DFT results

According to r2SCAN+rVV10, ordered In0.5Al0.5Te(100) surface (No. 140) has a surface energy γ of 0.29 J/m2.
According to r²SCAN, DyNbO4(114) surface (No. 88) has a surface energy γ of 1.18 J/m2.
According to r²SCAN, ZnSi3C2N2(201) surface (No. 115) (remark: may be polar) has a surface energy γ of 2.89 J/m2.
According to r²SCAN, MgHf4N5(100) surface (No. 87) has a surface energy γ of 2.04 J/m2.
According to r²SCAN, the (80-1) surface of Cu4Mg4NiO9 (C2/m) has a surface energy γ of 0.67 J/m2.
At the r²SCAN level, AuHf3N2(0001) surface (No. 194) shows a surface energy γ of 1.93 J/m2.
At the r²SCAN level, CaMgAlPN4(100) surface (No. 82) shows a surface energy γ of 2.33 J/m2.
According to r²SCAN, the (11-20) surface of K2W4O13 (P-3) (remark: perhaps lowered by a distortion) has a surface energy γ of 0.80 J/m2.